Calculated properties

At the r2SCAN+rVV10//rev-vdW-DF2 level, MoO(CH2CHCH2)* → MoO* + CH2CHCH2* on Mo(111) (remark: the same calculation in rev-vdW-DF2 missed its lab check; DFT didn't follow the whole path) shows an activation energy from the adsorbed reactant of 0.69 eV.

According to PBEsol on r2SCAN geometries, the recoil ejection of HF from the surface of HF-modified Ge(100) (6.3 HF nm⁻² added to the bare p(2×2) buckled-dimer surface) (kick along the outward normal to the group HF as a whole, which has no covalent bonds to the surface and whose F is outermost, 1.28 nm² cell at 0 K) (remark: the same calculation in r2SCAN missed its lab check on differences between elements' cohesive energies) has a rigid separation energy of neutral HF from the surface (no atoms relaxed) of 1.21 eV.

According to rev-vdW-DF2//r2SCAN+rVV10, the removal of one surface atom as NH3(g) on GaN(10-10) with NH2 singly capping each uppermost Ga and H singly capping each uppermost N, at an adsorbed HF loading of 4.1 per nm² (0.99 nm² cell) (remark: not checked against measurements; an upper bound) has a lowest removal energy found among the sites, with any ligands supplied by the surface of 0.53 eV.

According to RPBE//r2SCAN+rVV10, the reaction NH3(g) → N(surface) + 3/2 H2(g) on initially bare Rh(111), after adsorbing 5.4 N per nm² (0.75 nm² cell) (remark: r2SCAN+rVV10 missed its lab check; r2SCAN+rVV10's magnetism here may be an artefact) has an integral reaction energy at this coverage, averaged from zero coverage of 0.91 eV.

According to LDA on r2SCAN+rVV10 geometries, ferroelectric orthorhombic (Pca2_1) Hf0.5Zr0.5O2(001) sandwiched between short-circuited Si-terminated CoSi2(001) electrodes (8 cation planes thick, ordered alloy, fluorite-type CoSi2 strained to fit the film, abrupt single-domain model, polarization counted from cubic fluorite, with 1/2 F added for each outermost cation at its top interface, polarized toward the top interface) (remark: not checked against measurements; the electrode is strained by up to 5.1%) has a ΔΦ_Bn (top interface, vs. stoichiometric interface) of 0.02 eV.

According to r2SCAN+rVV10, the reaction F(g) → F(surface) on initially bare Nb(110), after adsorbing 1.1 F per nm² (0.92 nm² cell) (remark: this method missed its lab check) has an integral reaction energy at this coverage, averaged from zero coverage of -5.93 eV.

At the RPBE//r2SCAN+rVV10 level, the fluorinated rutile GeO2(110) surface (5.6 terminal and 5.6 bridging F per nm²) after adsorption of 0.9 HF per nm² (1.07 nm² cell) (remark: sensitive to the slab's thickness) shows a shift of the vacuum level from the unmodified surface, relative to the potential deep in the slab of 0.21 eV.

At the r2SCAN+rVV10 level, a gain peak (mostly the C-H stretch of CH3 bonded to N; the lower in wavenumber of 2 such) in the infrared difference spectrum (after less before, reacting groups only, field normal to the surface, 20 cm-1 line width) of the step SiMe3(NMe2) → SiMe3* + NMe2* on bare hexagonal La2O3(0001) (1.2 nm² cell) (remark: not checked against measurements; the product may have lower forms) shows an integrated absorption intensity A gained per cell, as for one IR line of equal height of 8.1 km/mol.

According to r2SCAN+rVV10, a loss peak (mostly the twist of CH2 bonded to C and N) in the infrared difference spectrum (after less before, reacting groups only, field normal to the surface, 20 cm-1 line width) of the step N-Hf(NH2)(NEtMe)2* + NH3 → N-Hf(NH2)2(NEtMe)* + HNEtMe (earlier: Hf(NEtMe)4 binds at N-H and loses NEtMe as HNEtMe, then NH3 replaces the grafted group's NEtMe with NH2, releasing HNEtMe) on β-Si3N4(0001) (NH2: 6.0 nm⁻², NH: 6.0 nm⁻²) (1.5 nm² cell) (remark: not checked against measurements; the product may have lower forms) has an I_IR lost per cell (one line of equal height) of 5.6 km/mol.

According to DFT (r2SCAN), interstitial F at the coincidence interface of tetragonal MoSi2(110) with N-terminated wurtzite AlN(000-1) (most stable interstitial site, one solute atom per 0.71 nm², matched at 4:9 surface cells, rotated by 0.1°, AlN strained by -2.8% and -3.1%) (remark: not checked against measurements; an idealized interface, with no sites tried inside the AlN) has an energy change on segregation from an interstitial site in bulk MoSi2 (negative if energetically favourable) of -5.64 eV.

At the DD-PBE0 + transition-state theory with r2SCAN prefactors level, H interstitial in amorphous In-Ga-Zn-O (In:Ga:Zn = 5:1:3) (168-atom sample no. 5) (remark: a learned potential made the glass; the activation energy is too high, to judge by measurements) shows a lg(D / cm² s⁻¹) at 100 °C for q = +1 of -21.7, a lg(D / cm² s⁻¹) at 200 °C for q = +1 of -17.1, a lg(D / cm² s⁻¹) at 300 °C for q = +1 of -14.2 and a lg(D / cm² s⁻¹) at 400 °C for q = +1 of -12.0.

According to LAK on r2SCAN geometries, an O atom (bonded to 2 Ga and 1 Zn; 1.64 Å from the defect) at interstitial H (charge +1; as a hydroxyl; nearest metals Zn at 2.3 Å, Zn at 2.4 Å, Ga at 2.5 Å, Zn at 2.6 Å and Ga at 2.7 Å) in amorphous multicomponent oxide with In, Ga and Zn cations in a mole ratio of 1:3:6 (remark: such values missed their lab check; a learned potential made the glass) has a ¹⁷O C_Q of 4.16 MHz.

According to harmonic transition-state theory on rev-vdW-DF2, the reaction Si3H8* → SiH3SiHSiH3* + H* on Si-terminated MnP-type RhSi(011) (axes b < a < c) precovered with 8.8 Cl per nm² (1.58 nm² cell) (remark: this method missed its lab check on clean surfaces' barriers; an adsorbed state may be short-lived; the barrier may be far too high, as the path may not begin at the reactant's lowest pose; the layer rearranges into a higher form than its reference, and a lower one may exist; the barrier may be too low, as DFT didn't follow the whole path) has a lg(k_rev/s⁻¹) at 300 °C, site-normalised, unit coverages of -4.4.

According to DFT (r2SCAN), the V_P–V_Ga center in zincblende GaP (F-43m, #216) (charge 0) (remark: such values missed their lab check, which had only other elements; one k-point can split like atoms by about 0.3 eV) has a P 2p core-electron binding energy shift ΔCEBE referenced to defect-free bulk (initial-state model, mean of 3 atoms at a distance of 2.7 Å from the defect centre) of -0.92 eV, a Ga 2p core-electron binding energy shift ΔCEBE referenced to defect-free bulk (initial-state model, mean of 3 atoms at a distance of 3.4 Å from the defect centre) of 0.86 eV, a Ga 2p core-electron binding energy shift ΔCEBE referenced to defect-free bulk (initial-state model, mean of 6 atoms at a distance of 4.0 Å from the defect centre) of -0.28 eV, a Ga 2p core-electron binding energy shift ΔCEBE referenced to defect-free bulk (initial-state model, mean of 3 atoms at a distance of 4.7 Å from the defect centre) of -0.36 eV and a P 2p core-electron binding energy shift ΔCEBE referenced to defect-free bulk (initial-state model, mean of 2 atoms at a distance of 4.9 Å from the defect centre) of 0.40 eV.

According to rev-vdW-DF2, the band of the O-H stretch of hydrogen-bonded OH bonded to Si (the lower in wavenumber of 2 such; one mode per cell) at the reacting site after the step O-H* + O-Hf(OH)3* → (O)2Hf(OH)2* + H2O (earlier: HfCl4 binds at O-H and loses Cl as HCl, then H2O replaces the grafted group's Cl with OH, releasing HCl (three times)) on amorphous SiO2 with a surface OH density of 4.1 nm⁻² (1.5 nm² cell) (remark: one small patch, and a learned potential made the glass; the product may have lower forms) has an average length of the stretching bonds of 0.999 Å.

At the HISS level, a Mn_Zr center in monoclinic O2Zr (net spin 4 μB at charge +1 and 3 μB at charge 0) (remark: the spin is unsure; the host also self-traps holes; such values missed their lab check) shows a Franck-Condon photoionization energy for hole release from charge +1 of 2.53 eV.